Calculated properties

a-HfO₂ (6.7 OH/nm²), reaction [C4H9S]* + Y(MeCp)3 → MeCp* + [C4H9S]Y(MeCp)2 (Y(MeCp)3 = tris(methylcyclopentadienyl)yttrium) at a full inhibitor layer of butanethiol (bound by BuSH + OH* → C4H9S* + H2O; 3.3 per nm²), less one molecule per cell,, 1.19 nm² cell; r2SCAN+rVV10 (remark: not checked against measurements; from a constrained structure, not a true saddle; one patch of a glass that a learned potential made; the constraint may raise the top; the products lie above the transition state); transition-state energy (relative to the separated reactants) 0.96 eV